PBEsol gives ordered TiSi₀.₅Ge₀.₅ (space group Pmmm) a density of states within about 0.4 eV of the Fermi energy of 0.661 states/eV per atom.
WC gives Cu-site Au in Li₂CuO₂ (space group C2/m) (1 out of 5) (remark: doubtful) a density of states within about 0.4 eV of the Fermi energy of 0.376 states/eV per atom.
PBEsol gives Hf-site Zr in ordered Hf₀.₂Ti₀.₈N (space group I4/m) (16.7% Zr substitution) a density of states within about 0.4 eV of the Fermi energy of 0.403 states/eV per atom.
PBEsol predicts that Th-site Ba in ThRu₂ (space group I4₁/amd) (biaxial ε∥ = +1% on (001), 12.5% Ba) (remark: doubtful: the average over energy may be far from the value at the Fermi level itself, and can even change the other way) has a density of states within about 0.4 eV of the Fermi energy of 1.143 states/eV per atom.
LDA+SOC gives a nanosheet of TaWTe₃S a density of states within about 0.4 eV of the Fermi energy of 0.556 states/eV per atom.
LDA+SOC predicts that Nb substituting for Ta in TaVWN3 (space group P-6) (25% Nb) has a density of states within about 0.4 eV of the Fermi energy of 0.577 states/eV per atom.
PBEsol gives Li₂AuCd (space group Fm3̄m) a density of states within about 0.4 eV of the Fermi energy of 0.289 states/eV per atom.
r2SCAN predicts that Si-site B (next to 1 Ge and 3 Si) in SnGeSi (space group P3m1) (12.5% B substitution) has a density of states within about 0.4 eV of the Fermi energy of 0.128 states/eV per atom.